DFT results

| Formula | Symmetry | System | Method | Remark | Result |
|---|---|---|---|---|---|
| Sr2Rh3Sn | R-3m | - | vdW-DF2 | - | E_form -0.56 eV per atom |
| calcium lead chloride CaPb2Cl6 | C2/m | - | rVV10 | - | V/N 29.3 Å³/atom |
| Mo-Al-Pt compound Mo4AlPt3 | Amm2 | - | PET-OMat-S (machine-learned potential) | - | VRH shear modulus G 92.34 GPa; polycrystalline Young's modulus (Hill) 244.8 GPa; Poisson's ratio (Hill) 0.326; speed of sound (longitudinal, polycrystalline) 5.150 km s⁻¹; polycrystalline transverse sound velocity 2.619 km s⁻¹; Debye temperature Θ_D from the average sound velocity 351.5 K |
| TaRh2B4 | Immm | -1.5% uniaxial strain along [001] | SevenNet-0 (machine-learned potential) | doubtful: it relaxed to a cell whose proportions differ from the given one's by over 8% | V/N 9.8 Å³/atom |
| MoGa2Al | I4/mmm | - | PBEsol+DMFT | - | theoretical energy band gap 0.00 eV |
| Hf3SiO8 | I-42m | lattice parameters set to Hf3GeO8 values | DD-RSH-CAM | - | theoretical lowest direct bandgap 7.622 eV |
| SnGeO4 | I41md | - | RPA@r2SCAN | - | alloy formation enthalpy from the P42/mnm parent compounds GeO2 and SnO2 50.07 meV per atom |
| ZrTiAs | I4/mmm | at 5 GPa | r2SCAN | - | theoretical energy band gap 0.00 eV |
| CaTaIr2Al | I-4m2 | - | WC | - | E_form -0.63 eV per atom |
| stibnite antimony(III) sulfide | Pnma | under biaxial strain of +3% in the (001) plane | r2SCAN+D3(BJ) | - | maximum distance from Sb to its first-shell neighbors 2.868 Å; out-of-plane strain ε_⊥ for the (001) orientation -2.278 % |
| Mg2CdZnO4 | P-42m | - | PBEsol+U | - | conduction-band effective mass 0.24 m₀ |
| Ti-Nb-Ru-Al compound TiNbRuAl5 | P4/mmm | - | r2SCAN | - | theoretical energy band gap 0.00 eV |
| SnZrGe2O7 | C2 | - | MACE-MPA-0 (machine-learned potential) | without LO-TO splitting | highest-frequency Γ mode without LO–TO splitting 801 cm-1 |
| SnSi3 | P-4m2 | -1.5% uniaxial strain along [100] | SCAN | - | total energy per atom referenced to zero strain 2.394 meV per atom; longitudinal stress in uniaxial tension (+) or compression (−) -2.180 GPa |
| hafnium zirconium titanium silicide HfZrTi2Si2 | Cm | - | HSE06 | - | V/N 17.2 Å³/atom |
| Cu2Te2Se | R-3m | - | LDA | - | density of states N(E) averaged over approximately E_F ± 0.2 eV 0.503 states/eV per atom |
| ScGeSbTe4 | R3m | under biaxial strain of +3% in the (0001) plane | LDA | - | V/N 29.4 Å³/atom |
| zinc indium aluminum sulfide Zn3InAlS6 | R3m | - | r2SCAN+D3(BJ) | - | V/N 20.0 Å³/atom |
| GaNbO4 | C2/m | - | vdW-DF-cx | - | theoretical energy band gap 3.56 eV |
| Mn-Ir-Al compound MnIr2Al3 | P4/mmm | - | PET-OMat-S (machine-learned potential) | without LO-TO splitting | highest-frequency Γ mode without LO–TO splitting 414 cm-1 |
| VAu4 | I4/m | - | MACE-MPA-0 (machine-learned potential) | not the ground state; without LO-TO splitting | highest-frequency Γ mode without LO–TO splitting 140 cm-1 |
| Ag3In2GaO6 | C2/m | - | r2SCAN | - | V/N 13.8 Å³/atom |
| ScGaO3 | Pcca | - | MACE-MPA-0+D3(BJ) (machine-learned potential) | - | bulk modulus B 117 GPa |
| ZrMoS2SeTe | P1 | - | HSE06+D3(BJ) | doubtful: it includes the strain energy of another functional's geometry | alloy formation enthalpy from the Cm parent compounds Mo2S2SeTe and Zr2S2SeTe 95.48 meV per atom |
| ZrTiCo2Cu2In2 | P-4m2 | +1.6% equibiaxial strain in (110), other strain components zero | PBEsol | - | density of states N(E) averaged over approximately E_F ± 0.2 eV 0.933 states/eV per atom; total energy per atom referenced to zero strain 7.529 meV per atom; average of the two in-plane principal stresses (tension taken as positive) 4.887 GPa |
| gamma-titanium aluminide | - | uniaxial strain ε = -1% along [001] | r2SCAN | - | density of states N(E) averaged over approximately E_F ± 0.2 eV 0.803 states/eV per atom; ⟨v_F⟩ 4.058 10⁵ m/s; total energy per atom referenced to zero strain 0.590 meV per atom; longitudinal stress in uniaxial tension (+) or compression (−) -1.343 GPa |
| indium gold arsenide In2Au3As5 | R3m | lattice parameters set to In2Au3Sb5 values | r2SCAN | - | theoretical energy band gap 0.00 eV |
| Cs2TeCl4IBr | I4mm | - | PBEsol | - | average electronic part of the relative permittivity 3.916; mean long-wavelength refractive index 1.979; optical anisotropy Δn (n_e − n_o) 0.178 |
| rubidium strontium osmium oxide Rb2SrOsO6 | Fm-3m | - | MACE-MPA-0 (machine-learned potential) | - | speed of sound (longitudinal, polycrystalline) 4.387 km s⁻¹; polycrystalline transverse sound velocity 2.347 km s⁻¹; Debye temperature Θ_D from the average sound velocity 304.9 K |
| Ti3AlC | Pm-3m | +1.5% uniaxial strain along [110] | HSEsol | - | theoretical energy band gap 0.00 eV |
| YHBrI | P6_3mc | uniaxial strain ε = +1% along [0001] | RS-DDH | - | theoretical lowest direct bandgap 4.802 eV |
| Rb2ZrCl2Br4 | C2/m | -2% uniaxial strain along [010] | r2SCAN | - | maximum distance from Br to its first-shell neighbors 2.638 Å; average Poisson strain 0.481 % |